Calculated properties

ZnEu (Pm3̄m, no. 221); r²SCAN; unscreened Drude plasma frequency ħω_p 3.85 eV; plasmonic FOM (−Re ε/Im ε) at 633 nm 0.30; solar energy absorption of an opaque layer 42 %; visible light transmittance of a 10 nm film 37 %; mean interband ε″ (800–2500 nm) 34
C7H7ClCuNO2 (P21/c); r²SCAN+rVV10; nearest-neighbour bond length d(H–O) 1.02 angstrom; nearest-neighbour bond length d(H–C) 1.08 angstrom; nearest-neighbour bond length d(C–O) 1.23 angstrom; nearest-neighbour bond length d(N–C) 1.34 angstrom; first-neighbor distance r(C–C) 1.38 angstrom; nearest-neighbour bond length d(N–Cu) 1.98 angstrom